{"formula": "monoclinic HfO2", "sg": "P2_1/c", "case": "Ta_{Hf}–S_{O} complex, lowest formation energy configuration for each q", "xc": "DFT-HSE06", "remark": "its two charges lie on unlike sites or axes; not checked against measurements", "(+/0) donor level above the valence band [eV]": 4.31, "pressure coefficient of the (+1/0) transition level relative to the valence band maximum [meV/GPa]": 11, "d(E_C − E_T)/dp, +1/0 level [meV/GPa]": -10}
{"formula": "alpha-Al2O3", "sg": "R-3c", "case": "V_{O}–La_{Al} complex, net magnetization 0 μB (q = +2), 1 μB (q = +1), metastable geometry for q = +1", "xc": "DD-r2SCAN", "(2+/+) double donor level above the valence band [eV]": 5.37, "(2+/+) double donor level below the conduction band [eV]": 4.78}
{"formula": "4H-SiC", "case": "N_{i}–N_{C} complex, k configuration on the C sublattice, M(q = +2) = 0 μ_B, M(q = +1) = 1 μ_B", "xc": "DFT-HSE06", "remark": "the pair isn't bound at some charges", "(2+/+) double donor level above the valence band [eV]": 0.45, "(2+/+) double donor level below the conduction band [eV]": 2.69}
{"formula": "rutile SnO2", "sg": "P4_2/mnm", "case": "Ga_{Sn}–Al_{Sn} complex, lowest formation energy configuration for each q", "xc": "DD-r2SCAN", "remark": "the pair may not be bound; not checked against measurements", "(-/2-) double acceptor level above the valence band [eV]": 2.21, "pressure coefficient of the (-1/-2) transition level relative to the valence band maximum [meV/GPa]": 0, "d(E_C − E_T)/dp, -1/-2 level [meV/GPa]": 54}
{"formula": "alpha-quartz SiO2", "sg": "P3_221", "case": "Li_{i}–B_{Si} complex, lowest formation energy configuration for each q", "xc": "DFT-r2SCAN", "remark": "one charge would lose its carrier to a band; not checked against measurements", "(+/0) donor level above the valence band [eV]": -0.06, "pressure coefficient of the (+1/0) transition level relative to the valence band maximum [meV/GPa]": -55, "d(E_C − E_T)/dp, +1/0 level [meV/GPa]": 148}
{"formula": "HfZrO4", "sg": "Pc", "case": "Au on Hf's site, net spin 1 μB at charge 0 and 0 μB at charge -1", "xc": "DD-r2SCAN", "(0/-) acceptor level above the valence band [eV]": 1.84, "(0/-) acceptor level below the conduction band [eV]": 4.49}
{"formula": "wurtzite GaN", "sg": "P63mc", "case": "In on Ga's site next to interstitial N, net spin 2 μB at charge +1 and 1 μB at charge 0, in a metastable form at charge 0", "xc": "DFT-r2SCAN", "remark": "the pair isn't bound at some charges; this method missed its lab check", "(+/0) donor level above the valence band [eV]": 1.49, "(+/0) donor level below the conduction band [eV]": 0.87}
{"formula": "anatase TiO2", "case": "V_{Ti} defect, net magnetization 1 μB (q = -1), 0 μB (q = -2), metastable geometry for q = -2", "xc": "DD-r2SCAN", "remark": "one charge is never the lowest (negative U)", "(-/2-) double acceptor level above the valence band [eV]": 2.46, "(-/2-) double acceptor level below the conduction band [eV]": 1.51}
{"formula": "rhombohedral LaAlO3", "case": "Ti_{Al} defect, lowest formation energy configuration for each q", "xc": "DFT-r2SCAN", "remark": "not checked against measurements", "(+/0) donor level above the valence band [eV]": 3.53}
{"formula": "AlN", "case": "Cr_{Al} defect, net spin moment: 4 μB for charge -1, 5 μB for charge -2", "xc": "DFT-r2SCAN", "remark": "this method missed its lab check", "(-/2-) double acceptor level above the valence band [eV]": 4.46, "(-/2-) double acceptor level below the conduction band [eV]": 0.44}
{"formula": "β-Ga2O3", "sg": "C2/m", "case": "Ca on Ga's site next to Fe on Ga's site, in its lowest form at each charge", "xc": "DFT-r2SCAN", "remark": "not checked against measurements", "(+/0) donor level above the valence band [eV]": 0.53, "pressure coefficient of the (+1/0) transition level relative to the valence band maximum [meV/GPa]": 20, "d(E_C − E_T)/dp, +1/0 level [meV/GPa]": 25}